Computed values

We ran ωB97M-V//ωB97X-D3(BJ) on the polar dissociation of an isolated TiF(OH)<sub>3</sub> molecule to TiF(OH)<sub>2</sub>⁺ and OH⁻ by electron impact (remark: not checked against measurements) and found that its thermodynamic threshold (T = 0 K) is 10.72 eV.
When Ga(OH)<sub>2</sub>(H<sub>2</sub>O)–AsH<sub>2</sub> + H2O (aqueous Ga–As cleavage assisted by NH<sub>3</sub>, GaAs cluster model) (3 additional explicit water molecules, 1 M etchant, hydrolysis) is calculated with ωB97M-V/SMD//B3LYP-D4 (remark: this method missed its lab check; includes the metal's uptake of water; the metal may hold too few waters), the ΔE<sub>elec</sub> of the reactant complex vs. separated reactants is -96.9 kJ mol⁻¹, the electronic energy of the first transition state relative to the separated reactants (H transfer) is 9.9 kJ/mol, the electronic energy of TS2 (Ga-As bond cleavage) relative to the separated reactants is -26.1 kJ mol⁻¹ and the relative electronic energy of the product complex (separated reactants set to zero) is -76.2 kJ mol⁻¹.
We ran RPBE on r2SCAN+rVV10 geometries on the Al(111)/w-Al<sub>0.67</sub>Sc<sub>0.33</sub>N(0001)/Al(111) capacitor in short circuit (8 cation planes thick, ordered alloy with zigzag chains of the rarer cation, fcc Al strained to fit the film, abrupt single-domain model, with 1 N removed and 1 O added for each outermost cation at its top interface) (remark: not checked against measurements; an electrode reconstructed) and found that its E<sub>up</sub> − E<sub>down</sub> per unit area is 0.54 J/m².
When an O atom (bonded to 2 In and 1 Ga; 3.08 Å from the defect) at interstitial H (charge -1; as H on metal; nearest metals Ga at 1.6 Å, Ga at 2.4 Å, Ga at 2.7 Å, Ga at 2.8 Å and Zn at 3.4 Å) in amorphous In-Ga-Zn oxide (In:Ga:Zn = 1:2:1) is calculated with LAK on r2SCAN geometries (remark: such values missed their lab check; a learned potential made the glass; usually not the lowest form at this charge), the NQCC C_Q for ¹⁷O is 5.33 MHz.
We ran ωB97M-V//ωB97X-D3(BJ) on the gas-phase dissociative electron attachment e⁻ + n-C3F7OCF=CF2 → CF2OCFCF2 + C2F5⁻ (parent molecule: perfluoro(propyl vinyl ether)) (remark: not checked against measurements) and found that its thermodynamic threshold (T = 0 K) is 2.01 eV.
We ran GGA-PBEsol on La-substituted wurtzite AlN (25% cation-site substitution) (0 GPa, Al<sub>36</sub>La<sub>12</sub>N<sub>48</sub> quasirandom supercell, single configuration, one polar domain) (remark: not checked against measurements) and found that its e33 piezoelectric coefficient is 1.25 C/m2, its e31 piezoelectric coefficient is -0.76 C/m2, its e15 piezoelectric coefficient is -0.64 C/m2 and its e31,f is -1.24 C/m2.
When the mean line of the regular O atoms inside the amorphous SiO2 on the channel's upper face in a stack of HfO2/SiO2 on Si(001) is calculated with HSE06 ΔSCF (remark: one small model of the interface), the O 1s core-level binding energy referenced to the Si VBM, calibrated against one measured line is 531.96 eV.
We ran LAK on r2SCAN geometries on a Zn atom (with a share of the trapped electrons; neighbours O at 1.98, 2.04 and 2.04 Å; nearest metal Zn at 2.49 Å; 1.51 Å from the defect) at an O vacancy (charge 0; the missing O was bonded to 4 Zn; nearest metals Zn at 1.5 Å, Zn at 1.5 Å, Zn at 1.8 Å, Ga at 2.9 Å and Zn at 3.0 Å) in gallium zinc oxide (amorphous, 1 Ga per 2 Zn) (remark: such values missed their lab check; a learned potential made the glass) and found that its C_Q(⁶⁷Zn) is 9.0 MHz and its asymmetry parameter η of the electric field gradient tensor is 0.54.